Calculated properties

With HSE06 hybrid DFT, we obtain for MoNi₅ in F4̄3m a mean density of states in a window of roughly ±0.4 eV centred on E_F of 0.627 states/eV per atom, an isotropic shear modulus μ (Hill approximation) of 72.67 GPa, an E_Hill of 198.4 GPa, an elastic stiffness c11 of 342.8 GPa, an elastic stiffness c12 of 195.8 GPa and an elastic stiffness c44 of 72.11 GPa.

With r2SCAN meta-GGA, we obtain for a neutral W-on-Ta antisite in Ta2WMo2Si3 in C2/c (32-atom cell) a mean density of states in a window of roughly ±0.4 eV centred on E_F of 0.468 states/eV per atom.

Calculations on Sc_Hf (site 4 of 4) in Hf₇TiC₈ in C2/m (7.14% Sc) with r2SCAN meta-GGA yield a mean density of states in a window of roughly ±0.4 eV centred on E_F of 0.151 states/eV per atom.

With DFT (PBEsol), we obtain for As substituting for Si in Sr2Ir2GaSi in P4mm (1 in 4) a mean density of states in a window of roughly ±0.4 eV centred on E_F of 0.504 states/eV per atom.

With r2SCAN+SOC, we obtain for Sn_In in La₆In₂NO in Fm3̄m (1 in 8) (remark: doubtful) a mean density of states in a window of roughly ±0.4 eV centred on E_F of 0.528 states/eV per atom.

Calculations on Ti_Ni⁰ in TiRuNiAl in F4̄3m (32-atom cell) with HSE06 hybrid DFT yield a mean density of states in a window of roughly ±0.4 eV centred on E_F of 0.473 states/eV per atom.

Calculations on Bi substituting for Sb (3-fold site) in BaSb3 in C2/m (1 in 24) with optB88-vdW yield a mean density of states in a window of roughly ±0.4 eV centred on E_F of 0.203 states/eV per atom.

Calculations on V_Mn⁰ in YMn₂Al₂C in P4/mmm (24-atom cell) with SCAN+rVV10 yield a mean density of states in a window of roughly ±0.4 eV centred on E_F of 0.452 states/eV per atom, a spin polarisation near the Fermi level of -15.15 %, a net spin magnetization integrated over the cell of 10.43 Bohr magnetons and a largest on-site spin moment of 2.352 Bohr magnetons.

With HSE06 hybrid DFT, we obtain for trigonal BaSi₂ in P3̄m1 a mean density of states in a window of roughly ±0.4 eV centred on E_F of 0.212 states/eV per atom.

With HSE06 hybrid DFT, we obtain for Ga_Al⁰ (site 1 of 3) in Sr₂ZnGa₃Al₄ in P4̄m2 (40-atom cell) a mean density of states in a window of roughly ±0.4 eV centred on E_F of 0.197 states/eV per atom.

Calculations on YZn₂Ga₂ in I4/mmm with DFT (PBEsol) (remark: doubtful: differences from other cells or methods may come from unequal k-meshes, smearings or other settings) yield a mean density of states in a window of roughly ±0.4 eV centred on E_F of 0.252 states/eV per atom.

With HSE12s, we obtain for a neutral Si vacancy (14-fold site) in Ti3TaGe2Si6 in C222 (24-atom cell) a mean density of states in a window of roughly ±0.4 eV centred on E_F of 0.339 states/eV per atom.

Calculations on Ni₅SiAs in P4/mmm with HSEsol yield a mean density of states in a window of roughly ±0.4 eV centred on E_F of 0.365 states/eV per atom.

With HSE06 hybrid DFT, we obtain for Ga_Si in Cu₄NiSi₂S₇ in P1 (1 in 4) a mean density of states in a window of roughly ±0.4 eV centred on E_F of 0.194 states/eV per atom, a spin polarisation near the Fermi level of 34.00 %, a net spin magnetization integrated over the cell of 3.09 Bohr magnetons and a largest on-site spin moment of 1.437 Bohr magnetons.

With PBEsol+D3(BJ), we obtain for Ge_Ga (10-fold site) in BaZn₂Ga₆ in P4/mmm (1 in 24) a mean density of states in a window of roughly ±0.4 eV centred on E_F of 0.340 states/eV per atom.

Calculations on Ge_In in Au₂In in Cmc2₁ (1 in 12) with r2SCAN+SOC yield a mean density of states in a window of roughly ±0.4 eV centred on E_F of 0.258 states/eV per atom.

Calculations on Al_Ba⁰ (14-fold site) in Ba₅Al₆ in P6̄m2 (33-atom cell) with HSE06 hybrid DFT yield a mean density of states in a window of roughly ±0.4 eV centred on E_F of 0.578 states/eV per atom.

Calculations on Mo_Sc (14-fold site) in Sc₄O in C2/c (1 in 24) with DFT (PBEsol) yield a mean density of states in a window of roughly ±0.4 eV centred on E_F of 1.214 states/eV per atom, a spin polarisation near the Fermi level of -3.53 %, a net spin magnetization integrated over the cell of 3.069 Bohr magnetons and a largest on-site spin moment of 0.112 Bohr magnetons.

With rVV10, we obtain for S_Te (site 4 of 4) in Mo₃VSe₄Te₄ in P3m1 (25% S) (remark: doubtful: the moment doesn't fit the electron count, so bands are partly filled on this k-mesh) a mean density of states in a window of roughly ±0.4 eV centred on E_F of 0.247 states/eV per atom, a spin polarisation near the Fermi level of -14.55 %, a net spin magnetization integrated over the cell of 0.865 Bohr magnetons and a largest on-site spin moment of 0.824 Bohr magnetons.

Calculations on Fe_Cr in V₃Cr₂ in I4/mmm (1 in 10) with HSE06 hybrid DFT yield a mean density of states in a window of roughly ±0.4 eV centred on E_F of 0.832 states/eV per atom.

With DFT (PBEsol), we obtain for Nb₃PS₆ in P2₁/m a mean density of states in a window of roughly ±0.4 eV centred on E_F of 0.419 states/eV per atom.

With HSE12s, we obtain for P_S in Hf₄SeS in P6̄m2 (1 in 4) a mean density of states in a window of roughly ±0.4 eV centred on E_F of 0.275 states/eV per atom.

Calculations on S substituting for Te (site 2 of 5) in TiPt4Se5Te5 in P3m1 (1 in 15) with r2SCAN+D3(BJ) yield a mean density of states in a window of roughly ±0.4 eV centred on E_F of 0.364 states/eV per atom, a spin polarisation near the Fermi level of 9.61 %, a net spin magnetization integrated over the cell of 0.403 Bohr magnetons and a largest on-site spin moment of 0.161 Bohr magnetons.

Calculations on Mg₆ZnInGa in P6̄2c with MS2 yield a mean density of states in a window of roughly ±0.4 eV centred on E_F of 0.388 states/eV per atom.